Within GGA-PBEsol, Heusler ZrNi2In is found to have a bulk modulus of 157 GPa.